Ba<sub>3</sub>HfMn<sub>2</sub>O<sub>9</sub> (P-3m1), +1.5% shear strain between [0001] and [11-20]
functional: mBJ
net magnetization: 0.00 μB/atom

V<sub>2</sub>CrFe (Fm-3m)
functional: DFT-HSE06
polycrystalline Poisson's ratio ν (Hill average): 0.269
longitudinal sound speed in the polycrystalline material: 7.750 km/s
polycrystalline transverse sound velocity: 4.359 km/s
elastic Debye temperature θ<sub>D</sub>: 637.8 K

Sn2GeZnS4 (Pm)
functional: TPSSh
calculated energy gap: 1.12 eV

Fe6IrGa (R-3m)
functional: DFT-HSE06
calculated energy gap: 0.00 eV

BaSrMg2Ag2 (Cmcm)
functional: DFT-r2SCAN
density: 4.518 g cm⁻³
average nearest-neighbor distance: 3.074 Å
cell parameter a: 6.601 Å
lattice parameter b: 16.54 Å
unit-cell parameter c: 6.587 Å

Mn8Ge (I4/mmm), +0.8% biaxial strain in the (001) plane
functional: DFT-r2SCAN
cell volume per atom: 10.9 A^3/atom

RuNi<sub>2</sub>Pt<sub>2</sub>Pd (P4mm)
functional: DFT-PBEsol
density: 15.04 g cm⁻³
average nearest-neighbor distance: 2.571 Å

B2 cesium bromide, -1.6% biaxial strain in the (110) plane
functional: DFT-HSE06
calculated E<sub>g</sub>^dir: 5.556 eV
strain energy: 1.798 meV/atom
avg. in-plane stress (+ = tension): -0.444 GPa
measured: unstrained CsBr (Pm-3m): band gap 7.3 eV